First-principles data

- gas-phase ligand exchange Ti(N(CH3)2)4 + AlH(CH3)2 → TiH(N(CH3)2)3 + Al(N(CH3)2)(CH3)2: ωB97X-D3(BJ) distance between the newly bonded Ti and H atoms in the first product 1.73 angstrom, Mayer bond order (MBO) of the newly formed Ti–H bond in the first product 0.92, Hirshfeld charge of Ti in the first product 0.43 e, length of the newly formed Al–N bond in the second product 1.78 angstrom, second-product Mayer bond order for the newly created Al–N bond 1.14, partial atomic charge of aluminum in the second product (Hirshfeld method) 0.57 e
- the gas-phase ligand exchange Ti(CH3)Cl3 + AlH3 → TiH(CH3)Cl2 + AlH2Cl: ωB97X-D3(BJ) distance between the newly bonded Ti and H atoms in the first product 1.68 angstrom, Mayer bond order (MBO) of the newly formed Ti–H bond in the first product 0.97, Hirshfeld charge of Ti in the first product 0.47 e, length of the newly formed Al–Cl bond in the second product 2.10 angstrom, second-product Mayer bond order for the newly created Al–Cl bond 1.18, partial atomic charge of aluminum in the second product (Hirshfeld method) 0.52 e
- gas-phase ligand exchange Ti(N(CH3)2)3Cp + AlH3 → TiH(N(CH3)2)2Cp + AlH2(N(CH3)2): ωB97X-D3(BJ) distance between the newly bonded Ti and H atoms in the first product 1.71 angstrom, Mayer bond order (MBO) of the newly formed Ti–H bond in the first product 0.92, Hirshfeld charge of Ti in the first product 0.36 e, length of the newly formed Al–N bond in the second product 1.77 angstrom, second-product Mayer bond order for the newly created Al–N bond 1.20, partial atomic charge of aluminum in the second product (Hirshfeld method) 0.49 e
- gaseous TiHBr3: PBE0-D3(BJ) coordination bond length Ti-H, central atom to ligand 1.659 angstrom, coordination bond length Ti-Br, central atom to ligand 2.309 angstrom, q_IAO of the central Ti 1.06 e, Bader charge of the central Ti atom 1.88 e
- bimolecular gas-phase exchange Ti(CH3)Cl3 + BH3 → TiHCl3 + BH2CH3: ωB97X-D3(BJ) distance between the newly bonded Ti and H atoms in the first product 1.65 angstrom, Mayer bond order (MBO) of the newly formed Ti–H bond in the first product 0.97, Hirshfeld charge of Ti in the first product 0.44 e, length of the newly formed B–C bond in the second product 1.56 angstrom, second-product Mayer bond order for the newly created B–C bond 1.16, partial atomic charge of boron in the second product (Hirshfeld method) 0.18 e
- gaseous TiH(OEt)3: PBE0-D3(BJ) coordination bond length Ti-H, central atom to ligand 1.703 angstrom, coordination bond length Ti-O, central atom to ligand 1.773 angstrom, q_IAO of the central Ti 1.33 e, Bader charge of the central Ti atom 2.19 e
- the gas-phase ligand exchange TiBr4 + AlH(CH3)2 → TiHBr3 + Al(CH3)2Br: ωB97X-D3(BJ) distance between the newly bonded Ti and H atoms in the first product 1.65 angstrom, Mayer bond order (MBO) of the newly formed Ti–H bond in the first product 0.97, Hirshfeld charge of Ti in the first product 0.34 e, length of the newly formed Al–Br bond in the second product 2.27 angstrom, second-product Mayer bond order for the newly created Al–Br bond 1.12, partial atomic charge of aluminum in the second product (Hirshfeld method) 0.55 e
- gaseous TiH(NEt2)3: PBE0-D3(BJ) coordination bond length Ti-H, central atom to ligand 1.747 angstrom, coordination bond length Ti-N, central atom to ligand 1.877 angstrom, q_IAO of the central Ti 1.20 e, Bader charge of the central Ti atom 2.03 e
- bimolecular gas-phase exchange TiF4 + Si2H6 → TiHF3 + SiH3SiH2F: ωB97X-D3(BJ) distance between the newly bonded Ti and H atoms in the first product 1.67 angstrom, Mayer bond order (MBO) of the newly formed Ti–H bond in the first product 0.97, Hirshfeld charge of Ti in the first product 0.75 e, length of the newly formed Si–F bond in the second product 1.61 angstrom, second-product Mayer bond order for the newly created Si–F bond 1.06, Hirshfeld (stockholder) charge on the reaction-centre Si of the second product 0.33 e
- gaseous TiHF3⁻, doublet, anion of: trifluorohydridotitanium: ωB97X-D3(BJ) distance between Ti and H 1.781 angstrom, length of the shortest bond between central Ti and ligand F 1.853 angstrom, longest Ti–F distance from the central atom to a ligand 1.879 angstrom, smallest fluorine–titanium–fluorine angle 106 degrees, maximum F–Ti–F valence angle 125 degrees, narrowest F–Ti–H angle 103 degrees